Computed values

When monoclinic Y₄AuTe₂S [P2/m] is calculated with r²SCAN+rVV10, the formation energy from the elements is -1.58 eV/atom.
When monoclinic K₃Np₂PuS₆ [C2/m] is calculated with r²SCAN+rVV10, the formation energy from the elements is -1.96 eV/atom.
When triclinic Au₅Al₂Sn₂ [P1̄] is calculated with r2SCAN, the formation energy from the elements is -0.18 eV/atom.
We ran r2SCAN on orthorhombic V₃W₃Mo₂ [Immm] and found that its formation energy from the elements is -0.10 eV/atom.
We ran r2SCAN on tetragonal MgHf₂Ni₂ [P4/mbm] and found that its formation energy from the elements is -0.37 eV/atom.
When tetragonal YNi₉In₂ [P4/mbm] is calculated with r2SCAN, the formation energy from the elements is -0.22 eV/atom.
When orthorhombic Ba₅Au₆ [Cmmm] is calculated with r2SCAN, the formation energy from the elements is -0.79 eV/atom.
When monoclinic RbKFe₂S₄ [C2] is calculated with r²SCAN+rVV10, the formation energy from the elements is -1.04 eV/atom.
We ran r²SCAN+U on monoclinic RbCoOs₂O₈ [C2/m] and found that its formation energy from the elements is -1.27 eV/atom.
When rhombohedral W₂Mo₅ [R3̄m] is calculated with r2SCAN, the formation energy from the elements is 0.00 eV/atom.
When trigonal EuLu₂S₃ [P3̄m1] is calculated with r2SCAN, the formation energy from the elements is -2.21 eV/atom.
When orthorhombic YRh₆Zn₅ [Immm] is calculated with r2SCAN, the formation energy from the elements is -0.51 eV/atom.